First-principles data

- ScIn₂AlN₄ in #65, under uniaxial strain of -1% in the [001] direction: HSE calculated smallest direct gap 2.243 eV